DFT results

clean silicon (001) 2×1 surface under an equibiaxial in-plane strain of +3.0%, neutral Pb atom on Si's site, 2.51 nm² cell / r²SCAN+rVV10 (remark: this method missed its lab check) / sixth-layer segregation energy, referenced to the ninth layer, negative if favourable -0.03 eV